Simulation summary

β-Si3N4(0001) with 6.0 NH2 and 6.0 NH per nm², etch step (*N)2HfF2 + H2O(g) → (*N)HfF2(OH) + *NH (H2O breaking the Hf-N back bond; once the site has reacted with 1 HF; Hf in place of the reacting Si atom; the site also has a dative bond to *NH; the site also has a dative bond to *NH2), 1.50 nm² cell
functional: r²SCAN+rVV10
remark: this method missed its lab check on barriers; a higher saddle may lie on the way
Ea (from the adsorbed state): 1.25 eV
ΔE‡ measured from the separated reactants: 0.57 eV
ΔE‡_rev: 1.58 eV

otherwise H-covered Si(110), reaction SiH2Cl2(g) → SiHCl2* + H* (dissociative adsorption) at two bonded surface atoms (bare Ge and bare Ge), 1.25 nm² cell
functional: r²SCAN+rVV10
remark: this method missed its lab check on barriers
Ea from the adsorbed state: 0.61 eV
apparent barrier referenced to separated reactants: 0.22 eV
backward reaction barrier: 2.08 eV
overall barrier height, largest energy difference between any state and a later, higher one: 0.61 eV

H/Si(111), reaction Ge2H6(g) + H* → GeH3* + GeH4(g) (exchange with a surface group; the molecule's Ge atom gives one of its own H atoms to the leaving group, and takes the surface's) at a surface Si atom, 1.15 nm² cell
functional: ωB97M-V//r²SCAN+rVV10
remark: not checked against measurements; the saddle covers only part of the step
Ea from the adsorbed state: 1.62 eV
apparent barrier referenced to separated reactants: 1.34 eV
backward barrier from the adsorbed products: 1.75 eV
overall activation energy, largest rise from any state to a later one, with desorption included: 1.62 eV

a-SiO2 with 4.1 OH/nm², etch step (*O)2Si(OH)2 + HF(g) → (*O)SiF(OH)2 + *OH (HF breaking the Si-O back bond, with a neighbouring group of the surface as the proton's relay), at a site where one Si atom starts bonded to O at 1.60, O at 1.63, O at 1.64, O at 1.64 Å, 1.45 nm² cell
functional: HSE06-D3(BJ)//r²SCAN+rVV10
remark: r2SCAN+rVV10 missed its lab check on barriers; one patch of a glass that a learned potential made; one site of one small amorphous model; the surface is metastable, as it has a lower form
Ea from the adsorbed state: 2.15 eV
energy of the TS referenced to the separated reactants: 1.58 eV
backward reaction barrier: 2.08 eV

Ge(100)-(2×1):Cl with one Cl on each dimer atom, etch step (*Ge)GeCl3 → *GeCl + GeCl2(g) (GeCl2 leaving; once the site has reacted with 2 HCl), 1.28 nm² cell
functional: rev-vdW-DF2//r²SCAN+rVV10
remark: r2SCAN+rVV10 missed its lab check on barriers; includes the strain of a crowded layer
forward activation energy: 0.71 eV
backward barrier from the adsorbed product state: 0.79 eV

clean ZrN(100), etch step *NH + HCl(g) → Cl (on 1 Zr) + *NH-H (HCl splitting its H-Cl bond; once the site has reacted with 1 HCl), 1.36 nm² cell
functional: r²SCAN+rVV10
remark: not checked against measurements; a barrierless path may exist
Ea from the adsorbed state: 0.41 eV
energy of the TS referenced to the separated reactants: -0.31 eV
backward reaction barrier: 1.98 eV

a-Al2O3 (7.2 OH/nm²), reaction [C4H4N]* + MoCl5 → Cl* + [C4H4N]MoCl4 at a full inhibitor layer of pyrrole (bound by pyrrole + OH* → C4H4N* + H2O; 2.7 per nm²), less one molecule per cell,, 1.11 nm² cell
functional: HSE06-D3(BJ)//r²SCAN+rVV10
remark: not checked against measurements; from a constrained structure, not a true saddle; its electronic state is in doubt; one patch of a glass that a learned potential made; the slab has a lower form
activation barrier relative to the adsorbed state: 0.72 eV

AlN (10-10) surface, NH2:Al = 1:1 and H:N = 1:1 in the top layer, NH2 on Al and H on N, reaction N-H* + AlMe2Cl → N-AlMeCl* + CH4 (first ligand exchange), 0.93 nm² cell
functional: r²SCAN+rVV10
remark: this method missed its lab check on barriers
Ea from the adsorbed state: 1.24 eV
apparent barrier referenced to separated reactants: -0.58 eV
backward barrier from the adsorbed products: 2.18 eV

bare Ru(0001) surface, reaction BuPO3H2 → C4H10O3P* + H* (by C-H scission; BuPO3H2 = butylphosphonic acid), 1.01 nm² cell
functional: optB88-vdW//r²SCAN+rVV10
remark: r2SCAN+rVV10 missed its lab check on barriers; crowded by its periodic images
activation barrier relative to the adsorbed state: 0.84 eV
transition-state energy referenced to the reactants at infinite separation: -0.73 eV

(0001) face of 4H-SiC with one hydrogen atom bonded to every surface silicon atom, etch step (*C)3SiH + H2O(g) → (*C)2SiH(OH) + *CH (H2O breaking the Si-C back bond), 0.98 nm² cell
functional: rev-vdW-DF2//r²SCAN+rVV10
remark: r2SCAN+rVV10 missed its lab check on barriers; on the hexagonally stacked one of this polytype's two terraces
Ea (from the adsorbed state): 2.35 eV
ΔE‡ measured from the separated reactants: 2.26 eV
ΔE‡_rev: 1.25 eV
ΔE‡_overall (maximum of Ej − Ei with state j after state i): 2.35 eV

TiN(111) with θ(O) = 1 at the next N sites and θ(H) = 1/3 on top of the O, reaction O-H* + RuCp2 → O-Ru(C5H5)* + CpH (RuCp2 = bis(cyclopentadienyl)ruthenium), 0.93 nm² cell
functional: RPBE//r²SCAN+rVV10
remark: r2SCAN+rVV10 missed its lab check on barriers; the path was followed in a higher electronic state
activation barrier relative to the adsorbed state: 2.55 eV
transition-state energy referenced to the reactants at infinite separation: 2.68 eV

Al(111) with 0.9 Br/nm² on the terrace, etch step *Al + *Br → AlBr(g) (the Al is an adatom, and takes Br from the terrace), 1.10 nm² cell
functional: r²SCAN+rVV10
remark: not checked against measurements; the saddle may be that of another motion
activation energy from the initial state: 0.01 eV
backward barrier from the adsorbed product state: 0.20 eV
overall energy barrier, desorption included (largest energy rise from any state to any later state): 1.45 eV